At the PBEsol on HSE06 geometries level, a Pt dopant on a Ga site in cubic gallium(III) arsenide (charge +1, spin 1, about Cs symmetry, nucleus: As with 4 Ga at 2.45 to 2.46 Å, 6.18 Å from the atom with the most spin) (remark: the ground state is unsure; sensitive to the k-mesh) shows a quadrupole coupling constant e²qQ/h of ⁷⁵As of 15.8 MHz and a Voronoi spin population of the atom of 0.024 electrons.